Computed values

DFT (PBEsol) gives a (11-20)-oriented NiBaO3 surface (P63mc) (5.6 Å film) an electron affinity (EA) of 3.56 eV. HISS gives a (11-20) film of Ag5Al (about 9 Å thick ({110} on the underlying cubic axes), with Au for the outermost Ag) (remark: doubtful) a mean density of states in a window of roughly ±0.2 eV centred on E_F of 0.309 states/eV per atom. DFT (r2SCAN) predicts that NiFe3 (I4/mmm) has a mean density of states in a window of roughly ±0.4 eV centred on E_F of 0.623 states/eV per atom, a DOS spin polarization near E_F of -57.61 % and a largest on-site spin moment of 3.041 Bohr magnetons. DFT (r2SCAN) predicts that La8P3Se5 (R-3m) has a mean density of states in a window of roughly ±0.4 eV centred on E_F of 0.425 states/eV per atom. HSEsol gives a (100)-oriented Sr5N2Se2 surface (C2/m) (11.5 Å film) a calculated E_g (direct) of 1.691 eV. DFT (PBEsol) predicts that Ti4Zr (I4/m) has a mean atomic volume of 17.8 Å³ per atom. PET-MAD-S 1.6 (machine-learned potential) predicts that Au3Pt (P-6m2) has a mean atomic volume of 17.1 Å³ per atom. hybrid DFT (HSE06) predicts that the (100) surface of HfNi7As2 (I4/mmm) (5.6 Å film) has a work function of 4.25 eV. HISS gives a (11-20)-oriented Zn3Cd2STe4 surface (R3m) (4.3 Å film) an electron affinity (EA) of 2.91 eV. DFT (r2SCAN) predicts that a neutral antimony-on-zirconium antisite defect in Zr3Hf2Sb3 (P63/mcm) (32-atom cell) has a mean density of states in a window of roughly ±0.4 eV centred on E_F of 0.581 states/eV per atom. DFT-LDA predicts that AlGe2Sb (I-42d) has a hole effective mass m_h* harmonically averaged over directions of 0.073 mₑ. optPBE-vdW gives InGaAs2 (Amm2) a mean density of states in a window of roughly ±0.4 eV centred on E_F of 0.338 states/eV per atom. rVV10 gives a sheet of PdSe6I2 (P-1) (1 layer) (remark: doubtful: it relaxed to a cell whose proportions differ from the given one's by over 8%) a cleaving energy of 0.46 J/m^2. PBEsol+DMFT gives a neutral vacancy on the tantalum sublattice (site 2 of 2) in VTa4N5 (P-6m2) (40-atom cell) a largest long-lived d-shell local moment in the paramagnetic state of 0.108 Bohr magnetons and a largest instantaneous d-shell moment m_inst of 1.720 Bohr magnetons. DFT (PBEsol) predicts that IrFe3Sr4Si4 (P-4m2) has a mean density of states in a window of roughly ±0.4 eV centred on E_F of 0.805 states/eV per atom. rev-vdW-DF2 gives a neutral indium-on-antimony antisite defect (site 1 of 2) in InSb4Te7 (P-3m1) (36-atom cell) a mean density of states in a window of roughly ±0.4 eV centred on E_F of 0.269 states/eV per atom. MACE-MPA-0+D3(BJ) (machine-learned potential) predicts that Ta4ZnCa3N4O8 (P-42m) has a max. Γ phonon freq. (computed cell) of 946.6 cm-1. PET-OMat-S (machine-learned potential) predicts that a neutral vacancy on the cobalt sublattice in Co2MnSi (P4/mmm) (32-atom cell, from the pure elements) has a defect formation energy of 1.35 eV. SG4 predicts that Cd substituting for Sr in tetragonal SrHfO3 (I4/mcm) (1 in 8) (remark: doubtful: the cell's symmetry or starting geometry may have kept it from a lower structure) has a calculated gap between the highest occupied and lowest unoccupied levels of 3.432 eV. vdW-DF-cx predicts that the (110) surface of TiV2Ru (F-43m) (10.6 Å film) (remark: doubtful: it includes the strain energy of another functional's geometry) has an E_surf of 2.85 J/m^2. hybrid DFT (HSE06) predicts that a (101)-oriented In2AuNi2 surface (P4/mbm) (12.0 Å film) has a calculated E_gap of 0.00 eV. DFT (PBEsol) gives a hafnium dopant on a tantalum site in M'-type TaGdO4 (12.5% Hf) a M_tot per cell of 55 Bohr magnetons and a largest on-site spin moment of 6.864 Bohr magnetons. DFT (r2SCAN) gives a (10-10)-oriented Al3ZnSc3Ge2 surface (P-62m) (5.9 Å film) a mean density of states in a window of roughly ±0.2 eV centred on E_F of 0.374 states/eV per atom. DFT (PBEsol) predicts that the (001) surface of Rb2Te5 (C2/m) (10.2 Å film) has an IP of 3.36 eV.